Simulation summary

## alpha-cristobalite SiO2 (101) surface carrying 4.9 × 10¹⁴ single silanols/cm², band of the C-C stretch of CH3 bonded to C (mixed with the symmetric N-C stretch of CH2 bonded to C and N; rock of CH3 bonded to C; the higher in wavenumber of 2 such; 5 modes per cell) at the reacting site after the step O-H* + Hf(NEt2)4 → O-Hf(NEt2)3* + HNEt2, 1.6 nm² cell
rev-vdW-DF2 results
remark: the product may have lower forms
average length of the stretching bonds: 1.530 angstrom